DFT results

Formula; Space group; System; Functional; Result
Zr2Fe; I4/mcm; +1% uniaxial strain along [100]; PET-OMat-S (machine-learned potential); lowest zone-center optical phonon frequency (negative if imaginary) 83.93 cm^-1
GeSSe; -; two-dimensional (2D) nanosheet; revPBE+D3(BJ); electron affinity 5.4 eV